formula, symmetry, case, theory, remark, result
cubic NiAl, Pm-3m, "vacancy-mediated W diffusion, on Ni's site, paired with a vacancy of Ni", optB86b-vdW on r²SCAN geometries, the same calculation in r2SCAN missed its lab check; an upper bound, activation energy of diffusion at a fixed vacancy concentration 2.51 eV
"wurtzite GaN doped with Si (18.8% of cation sites), charge-compensated by cation vacancies (6.25% of cation sites)", -, "stress-free, one quasi-random Ga36Si9N48 cell", r2SCAN meta-GGA, not checked against measurements, "static dielectric constant in the c-plane, strain-clamped 9.45; ε33^S (static) 10.56"